Simulation summary

| Compound | System | Method | Remark | Result |
|---|---|---|---|---|
| the reaction CH3C(O)CHC(CH2)O* → CH2C(O)CHC(CH2)O* + H* on Ni(111) | - | rev-vdW-DF2 | - | C-H bond length in the transition state (breaking bond) 1.47 Å; ν_imag of the transition state (magnitude, slab frozen) 828 1/cm; net QTAIM charge on the adsorbate in the transition state -1.01 e; zero-point vibrational energy correction to the forward reaction barrier -0.15 eV |
| gas-phase reaction MoCl5Br → MoCl5 + Br | - | a collision-limit estimate on ωB97M-V//PBE0-D3(BJ) | not checked against measurements; unsure, as CCSD(T) disagrees; at the collision or kT/h limit | log10 of an upper bound on the high-pressure rate constant in s⁻¹ at 200 °C 13.0; log10 of an upper bound on the high-pressure rate constant in s⁻¹ at 300 °C 13.1; log10 of an upper bound on the high-pressure rate constant in s⁻¹ at 400 °C 13.1 |
| amorphous Si3N4 with 4.3 NH2 and 4.3 NH per nm² | reaction [C5H7O2]* + MoO2Cl2 → Cl* + [C5H7O2]MoO2Cl at a full inhibitor layer of acetylacetone (enol) (bound by Hacac + NH2* → C5H7O2* + NH3; 3.4 per nm²), less one molecule per cell,, 1.16 nm² cell, gas at 10 Pa | transition-state theory on optB88-vdW//r²SCAN+rVV10 | not checked against measurements; its edge-sharing tetrahedra may be unusually reactive; one patch of a glass that a learned potential made; the slab has a lower form; with estimated vibrations | log10(k/s⁻¹) from the adsorbed state at 400 °C -6.5 |
| amorphous InGaZnO4 | O atom (bonded to 1 In, 1 Ga and 1 Zn; 2.73 Å from the defect) at an O vacancy holding two H (charge +2; as one H on metal and a hydroxyl; the missing O was bonded to 1 In, 1 Ga and 1 Zn; nearest metals Zn at 1.9 Å, Ga at 2.0 Å, In at 2.5 Å, Ga at 2.7 Å and Ga at 3.1 Å) | DFT (r2SCAN) | not checked against measurements; a learned potential made the glass; without the cell's charged background, about 0.2 eV higher per unit of positive charge; with the core hole its sign may differ | initial-state chemical shift of the O 1s binding energy from its mean in the defect-free film 0.52 eV; change in the atom's initial-state O 1s binding energy on introducing the defect 0.23 eV |